Compound & Space group & System & Functional & Remark & Computed band gap [eV] \\
\hline
elpasolite-type AlCs2F6Na (110) surface & - & 6.1 Å slab & PBEsol+D3 & - & 5.56 \\
YCo4Sn6 & I-42m & (001) surface, 4.6 Å film & HSE & - & 0.00 \\
Mo2WAl & P4/mmm & - & OFR2 & - & 0.00 \\
Sc6Sn2O & Fm-3m & (111) surface, 15.3 Å film & HSE & - & 0.00 \\
LaIrIn2 & Cmcm & (001) surface, 16.3 Å film & DFT-LDA & - & 0.00 \\
ScClI2 & C2/m & sheet, 2 layers & HSE06+D3 & - & 3.40 \\
ZrNbS3Te & Cm & - & rev-vdW-DF2 & - & 0.00 \\
Hf3Se8Zr & P1, triclinic & - & LAK & - & 1.19 \\
CuSO4 (copper(II) sulfate) & P2_1/m, monoclinic & isolated sheet, 1 monolayer & HISS & not the ground state & 4.58 \\
PbZrO3 & P21/c & (001) surface, 11.3 Å film & HSE & - & 4.23 \\
Fe3Ir (0001) surface & R-3m, rhombohedral & 3.4 Å slab & HSE & - & 0.00 \\
SSeTi & Cmc2_1, orthorhombic & - & PBEsol+DMFT & - & 0.00 \\